DFT results

Q: What does PBEsol give for ordered Sn0.25Si0.75 [P21/m]?
A: The avg. NN distance at the Sn site (4 neighbors) is 2.632 angstrom.

Task: estimate the PBE result for ordered Sn0.5Si0.5O2 [F-43m] (cell parameters taken from GeSiO4).
Answer: avg. NN distance at the Sn site (4 neighbors) 1.807 angstrom

Q: What does PBE give for SnO2 [C2]?
A: The avg. NN distance at the Sn site (4 neighbors) is 1.970 angstrom.

Q: What does PBEsol give for ordered Sn0.375Si0.625 [Cm]?
A: The avg. NN distance at the Sn site (4 neighbors) is 2.616 angstrom.